{"compound": "ScYO3", "space_group": "R3", "system": "La_Sc defect (site 2 of 2), 1 in 8", "method": "WC", "remark": "doubtful: it includes the strain energy of another functional's geometry", "substitution energy E_sub [eV]": 0.25}
{"compound": "AgSr2GeSi2", "space_group": "Fmmm", "system": "Al_Si defect, 1 in 8", "method": "rSCAN", "mean density of states in a window of roughly ±0.4 eV centred on EF [states/eV per atom]": 0.249}